Mo5Ge3 [C2/c, no. 15], point defect Bi_Ge (next to 10 Mo), 1-in-12 replacement | OFR2 | density of states N(E) averaged over approximately E_F ± 0.4 eV: 0.730 states/eV per atom